Calculated properties

r2SCAN+rVV10 predicts that Cs$_2$AgVS$_4$ (space group Fddd, no. 70) (300 K) has a lattice thermal conductivity of 0.43 W/(m K), an isotopically pure lattice thermal conductivity of 0.43 W/(m K), a lattice thermal conductivity in 100 nm grains of 0.39 W/(m K), a lattice thermal diffusivity of 0.35 mm²/s, an isochoric heat capacity of 1.25 MJ/(m³ K) and a heat capacity weighted anharmonic linewidth percent of frequency of 6.2.
r2SCAN+rVV10 gives CrGeTe$_3$ (space group R-3, no. 148) a rms displacement along one axis at 0 K (Cr) of 0.045 Å, a rms displacement along one axis at 0 K (Ge) of 0.043 Å and a rms displacement along one axis at 0 K (Te) of 0.039 Å.
HSE06+SOC predicts that electrons in SrVAsO6 (space group P-31c) has a Seebeck coefficient at 300 K (doping 1e+18 per cm³) of -609 μV/K, a Seebeck coefficient at 300 K (doping 1e+19 per cm³) of -410 μV/K, a Seebeck coefficient at 300 K (doping 1e+20 per cm³) of -214 μV/K and a Seebeck coefficient at 300 K (doping 1e+21 per cm³) of -46 μV/K.
r2SCAN predicts that Na(N$_2$H$_4$)$_2$(BH$_4$) (space group Cc, no. 9) (remark: has imaginary modes) has a most imaginary phonon frequency of -69 cm-1, a highest phonon frequency of 3502 cm-1 and a highest longitudinal phonon frequency at gamma of 3502 cm-1.